O-site F dopant in a-InGaZnO₄, substitution at O sites coordinated to 2 Ga and 1 Zn, mean of 4 sites; HSE06 (remark: a learned potential made the glass; not checked against measurements); O-vacancy filling reaction energy vs. ½F₂ (q_empty = 0, q_filled = +1, EF at CBM, favorable below zero): -4.44 eV; O-vacancy filling reaction energy vs. ½F₂ (q_empty = +2, q_filled = +1, EF at CBM, favorable below zero): -4.24 eV